Crystal, Symmetry, System, Functional, Result
Mn2CoInN, No. 123, -2% (001) biaxial strain, PBEsol+DMFT, largest persistent d-electron local moment in the paramagnet 1.882 μB; largest instantaneous d-shell magnetic moment 2.590 μB
La3CoInS7, No. 173, FM ordering, hybrid DFT (HSE06), net magnetization 0.1 μB per atom